Calculated properties

Task: estimate the ωB97M-V/SMD//B3LYP-D4 result for aqueous Y(OH)F(H2O)-OY(OH)2(H2O) (before any attack on the bond shown by the dash).
Answer: Wiberg index of the scissile Y–O bond to the leaving group 0.48, IAO atomic charge at the Y centre 1.62 e, IAO partial charge of the leaving oxygen atom -0.84 e, highest occupied orbital eigenvalue ε<sub>H</sub> -10.507 eV and E<sub>LUMO</sub> (possibly a diffuse state) 0.458 eV